Calculated properties

Calculations on one impact of a neutral 50 eV Ar atom on Si(111):CH$_{3}$ (1 ML, atop every top Si) (along the surface normal, aiming point 0.1 Å from the uppermost Si atom, trajectory missing H 2.3 Å above the top by 0.96 Å and H 2.3 Å above the top by 0.99 Å, 0 K slab, at the instant of maximum force on the projectile) with r²SCAN (remark: not checked against measurements; one trajectory, not a mean) yield a relative potential energy (reference: substrate at rest, projectile far from the surface) of 12.91 eV.